First-principles data

At the DFT (PBEsol) level, Mo2RhCu in Pmmm shows an incompressibility of 260 GPa.
At the LC-ωPBE level, PbSe2 in I4/mcm shows a calculated direct band gap of 5.034 eV.